Calculated properties

* K2TeSe3 (P21/c): G₀W₀@r²SCAN (with r²SCAN's spin-orbit coupling added) smallest direct bandgap in single-shot GW (G₀W₀) with spin–orbit effects 3.37 eV, calculated difference between the direct and fundamental band gaps (G0W0+SOC) 0.07 eV
* magnesium fluorozirconate (P312): HSE06+D3 frequency of the highest-intensity Raman-active mode at the HSE06 level 586 cm^-1, HSE06-calculated scattering efficiency S of the strongest Raman band above 50 cm⁻¹ 18.8 10⁻⁹ per cm and steradian, HSE06 differential Raman cross section per unit volume summed over all non-LO lines above 50 cm⁻¹ 42.4 10⁻⁹ per cm and steradian, integrated intensity of the strongest Raman mode normalized to the total spectral area, calculated with HSE06 44 %, maximum phonon frequency ω_max at Γ (HSE06, no NAC) 586 cm^-1